DFT results

Crystal  Space group  Case  experiment  Theory  Remark  Result
diamond cubic Si  Fd-3m  Y on Si's site  -  DD-RSH-CAM  not converged with the cell's size; a charge may not be stable; this method missed its lab check  (+1/0) defect level above the top of the valence band 0.36 eV; (+1/0) defect level below the bottom of the conduction band 0.73 eV; (0/-1) defect level above the top of the valence band 0.52 eV; (0/-1) defect level below the bottom of the conduction band 0.56 eV
C  Fd-3m  F at a substitutional site, total spin moment of 1 μB in the +2 charge state and 0 μB in the +1 charge state  -  HISS  may be a broken-symmetry spin state; this method missed its lab check  (+2/+1) defect level above the top of the valence band 0.27 eV; (+2/+1) defect level below the bottom of the conduction band 5.75 eV
La_i in a-SiOCN:H (11% H)  -  averaged over the lowest-energy site in each cell  -  r2SCAN+rVV10 on r2SCAN geometries  not checked against measurements; the glass is a bond-switching model; charge or spin leaves the guest in some cells  (+1/0) defect level above the top of the valence band 3.17 eV
monoclinic HfO2  -  Ta interstitial, total spin moment of 0 μB in the +5 charge state and 1 μB in the +4 charge state  -  DFT-HSE06  the same atoms are lower as another defect; an unsure charge correction  (+5/+4) defect level above the top of the valence band 2.21 eV; (+5/+4) defect level below the bottom of the conduction band 3.51 eV
Sn-substitutional Se in freestanding ML 1T-SnSe2  -  -  -  r2SCAN+rVV10 with spin–orbit coupling  one charge is never the lowest in HSE06 (negative U); an unsure charge correction; such values missed their lab check  (+2/+1) defect level above the top of the valence band 0.00 eV; (+2/+1) defect level below the bottom of the conduction band 1.07 eV; (+2/+1) charge transition level relative to the vacuum level -6.29 eV
ordered In0.75Al0.25As  P-43m  substitutional B on the As site, chemically ordered alloy  -  r2SCAN+rVV10 with HSE06 band edges  not converged with the cell's size; spin-orbit coupling matters here, and is left out  (0/-1) defect level above the top of the valence band 0.00 eV; (0/-1) defect level below the bottom of the conduction band 1.04 eV
Ge  -  Co at a substitutional site  Ge (Fd-3m): defect level above the valence band = 0.25 eV (for Co, 300 K, acceptor), defect level below the conduction band = 0.31 eV (for Co, acceptor)  DFT-HSE06  an unsure finite-size correction; spin-orbit coupling matters here, and is left out; less sure for a partly filled d or f shell; this method missed its lab check  (0/-1) defect level above the top of the valence band 0.09 eV; (0/-1) defect level below the bottom of the conduction band 0.67 eV
cubic Y2O3  Ia-3  substitutional C on the O site  -  r2SCAN with HSE06 band edges  an unsure finite-size correction; a charge may not be stable; the host's gap may be too narrow  (+4/+3) defect level above the top of the valence band 2.42 eV; (+4/+3) defect level below the bottom of the conduction band 3.23 eV